DFT results

Crystal  Space group  System  Method  Remark  Result  measured
TiPt2CuAl2  P2/m  (110) surface, 3.8 Å film  HSEsol  doubtful: it includes the strain energy of another functional's geometry  E_surf 1.37 J m⁻²  -
MnFe2Co8Ni(0 1 0) surface  Cmm2, No. 35  t_film = 5.2 Å  MACE-MPA-0 (machine-learned potential)  -  E_surf 2.65 J m⁻²  -
Na2CaBr4  C2/m  -  r²SCANh  -  calculated bandgap energy 5.63 eV  -
Co2Ni2Ge3Si5  Cm, No. 8  substitutional Fe impurity at the Co site (next to 4 Ge and 4 Si), 16.7% Fe doping  SG4  -  density of states within about 0.4 eV of the Fermi energy 0.282 states/eV per atom  -
MgIn8  -  (001) thin film, ~10 Å thick, outermost In replaced by Al  r2SCAN  -  vacuum work function 4.14 eV  -
Ta2CN  Cmc21, No. 36  -  PBEsol  -  density of states within about 0.4 eV of the Fermi energy 0.501 states/eV per atom  -
famatinite-type Cu3AsSe4  -  substitutional Cd impurity at the Cu site (site 1 of 2), 6.67% Cd doping  HSE06  doubtful: the average over energy may be far from the value at the Fermi level itself, and can even change the other way  density of states within about 0.4 eV of the Fermi energy 0.157 states/eV per atom  -
TiRu3Al2  P4/mmm, No. 123  neutral Ru vacancy (next to 8 Al), 24-atom simulation cell  MVS  doubtful  density of states within about 0.4 eV of the Fermi energy 0.557 states/eV per atom  -
GeS2  P42/nmc, No. 137  -  HSE06+D3(BJ)  -  calculated widest gap in the density of states around EF 2.364 eV; calculated E_gap (HOMO-LUMO) 2.364 eV  GeS2 (phase not stated): band gap = 3.4 eV
Fe3CoNi(11-20) surface  R3m, No. 160  t_film = 7.4 Å  PBEsol  not the ground state  net magnetization 2.04 μB/atom  -
monoclinic FeAsO4  -  substitutional Ti impurity at the Fe site, substitution level 1/8  PBEsol  not the ground state  substitution energy -5.57 eV  -
Pb4CdS5  I4/m  (001) surface, 11.7 Å film  HISS  -  calculated minimum direct band gap 2.483 eV  -
Sc2RhGa8  Cmmm, No. 65  neutral Ga vacancy (site 2 of 3), 33-atom supercell, referenced to the pure elements  HSE06  doubtful: it includes the strain energy of another functional's geometry  E_f 1.20 eV  -
TcBr3  Pmmn, No. 59  -  rVV10  -  density of states within about 0.4 eV of the Fermi energy 0.961 states/eV per atom  -
Mg3HgZn4Te8  P3m1, No. 156  -  r2SCAN  -  a 4.444 Å; cell parameter along the c axis 29.36 Å  -
Sc2SiSe(11-20) surface  R-3m, No. 166  t_film = 7.6 Å  r2SCAN  -  vacuum work function 4.07 eV  -
YSc6InN8  C2/m, No. 12  substitutional C impurity at the N site (next to 4 Sc and 2 Y), substitution level 1/16  SevenNet-0+D3(BJ) (machine-learned potential)  -  substitution energy 3.59 eV  -
MgY4Ga3  P4/mmm, No. 123  neutral Mg vacancy, 32-atom simulation cell  r2SCAN  -  average outward displacement of the defect's nearest neighbors -0.118 Å; largest atomic shift in the host crystal 0.118 Å  -
CaIn2SnO6  R3  neutral Ca interstitial, 30-atom cell  evGW@r²SCAN  -  calculated E_gap (HOMO-LUMO) 1.777 eV  -
Mn  Cmcm  (010) surface, 13.7 Å film  r2SCAN  -  density of states within about 0.2 eV of the Fermi energy 1.291 states/eV per atom  -
Fe6Co5Ni  P-3m1  (10-10) surface, 10.3 Å film  r2SCAN  -  net magnetization 2.34 μB/atom  -
Ti2Pd2Au2InAl  P-4m2, No. 115  neutral Au-on-Ti antisite (8-fold site), 32-atom supercell, referenced to the pure elements  r2SCAN  -  E_f 1.47 eV  -
IrIn2  I4/mcm, No. 140  -  PET-OMat-S (machine-learned potential)  -  E_form -0.16 eV atom⁻¹  -
Pd2Ni5  R-3m  -  EAM (force field)  -  K0 147 GPa  -